{"formula": "cadmium zinc selenide (CdZnSe2)", "sg": "P3m1, trigonal", "xc": "DFT-PBEsol", "length of lattice vector a [Å]": 4.129, "c [Å]": 6.838, "D_calc [g/cc]": 5.523, "average nearest-neighbour interatomic distance [Å]": 2.493, "d_min(Se–first shell) [Å]": 2.440, "longest Se–X distance (X = first-shell neighbor) [Å]": 2.627}